First-principles data

Crystal  Symmetry  Case  Method  Remark  Result
Hf3S3Se2Te  P3m1, #156  -  r2SCAN+D3(BJ)  -  density of states within about 0.2 eV of the Fermi energy 0.177 states/eV per atom
MnFeS2  P-4m2, #115  ε_biax = -1.5% in the (001) plane, all other strains zero  rev-vdW-DF2  not the ground state; doubtful  density of states within about 0.2 eV of the Fermi energy 0.781 states/eV per atom; average band velocity magnitude at E_F 1.616 10⁵ m/s; spin polarization near the Fermi level -47.38 %; largest atomic spin magnetic moment 2.353 μ_B; MCA energy (positive for easy-axis anisotropy) -0.019 meV per atom; E_MCA/V (easy axis positive) -0.183 MJ/m³
CoAuCu3In  P3m1, #156  -  r2SCAN  -  density of states within about 0.2 eV of the Fermi energy 0.364 states/eV per atom; spin polarization near the Fermi level -21.18 %; largest atomic spin magnetic moment 1.953 μ_B
BaScTi2O6  P4/mmm, #123  constrained to the BaLaTi2O6 lattice  PBEsol  -  density of states within about 0.2 eV of the Fermi energy 0.409 states/eV per atom